DFT results

hafnon (HfSiO$_{4}$), V$_{Hf}$–F$_{O}$, minimum-energy configuration at every charge state by DD-r2SCAN (remark: not checked against measurements) → minimum eigenvalue of the elastic dipole tensor P(q = -3), electron chemical potential at the VBM (positive for a defect that expands the host) 10.6 eV, intermediate principal value of the elastic dipole tensor (positive = expansive) for charge state -3, Fermi level at the VBM 12.9 eV, largest principal elastic dipole component, q = -3, Fermi level referenced to and set at the VBM (positive sign for lattice dilation) 22.3 eV
diamond cubic Si, C$_{i}$–Ga$_{Si}$, minimum-energy configuration at every charge state by DD-r2SCAN → minimum eigenvalue of the elastic dipole tensor P(q = -1), electron chemical potential at the VBM (positive for a defect that expands the host) -6.0 eV, intermediate principal value of the elastic dipole tensor (positive = expansive) for charge state -1, Fermi level at the VBM 6.5 eV, largest principal elastic dipole component, q = -1, Fermi level referenced to and set at the VBM (positive sign for lattice dilation) 17.9 eV
4H-SiC, O$_{C}$–N$_{C}$, minimum-energy configuration at every charge state by DD-r2SCAN (remark: not checked against measurements) → minimum eigenvalue of the elastic dipole tensor P(q = +1), electron chemical potential at the VBM (positive for a defect that expands the host) -15.4 eV, intermediate principal value of the elastic dipole tensor (positive = expansive) for charge state +1, Fermi level at the VBM -3.9 eV, largest principal elastic dipole component, q = +1, Fermi level referenced to and set at the VBM (positive sign for lattice dilation) 22.4 eV
β-Si$_{3}$N$_{4}$, point defect As$_{Si}$, minimum-energy configuration at every charge state by HSE (remark: not checked against measurements) → minimum eigenvalue of the elastic dipole tensor P(q = -1), electron chemical potential at the VBM (positive for a defect that expands the host) 0.3 eV, intermediate principal value of the elastic dipole tensor (positive = expansive) for charge state -1, Fermi level at the VBM 4.9 eV, largest principal elastic dipole component, q = -1, Fermi level referenced to and set at the VBM (positive sign for lattice dilation) 18.4 eV